Calculated properties

Formula & Symmetry & Method & Remark & Formation energy [eV per atom] \\
\hline
Mn3FeCo4 & Pmm2 & DFT (PBEsol) & - & -0.02 \\
CoAgCu2 & R3m & PET-OMat-S (machine-learned potential) & - & 0.22 \\
KTlCl4 & I4_1/a & AM05 & doubtful: it includes the strain energy of another functional's geometry & -1.11 \\
Cr2Cu2SbS6 & C2/m & DFT-LDA & doubtful: it includes the strain energy of another functional's geometry & -0.38 \\
TiSe2 & Pca2_1 & SevenNet-l3i5+D3(BJ) (machine-learned potential) & - & -0.95 \\
Mg4Sc3TiRh4Pt4 & P-42m & PET-OMAD-S (machine-learned potential) & - & -0.89 \\
ScHf2Si2 & P4/mbm & TM & doubtful: it includes the strain energy of another functional's geometry & -0.86 \\
KAgSe & P4/nmm & PBEsol+D3(BJ) & doubtful: it includes the strain energy of another functional's geometry & -0.69 \\